First-principles data

compound; case; method; mixing energy relative to isostructural SbVSe₄ and SbVTe₄ sheets [meV atom⁻¹]
SbVTe₂Se₂; 2D form; SevenNet-0 (machine-learned potential); -4.563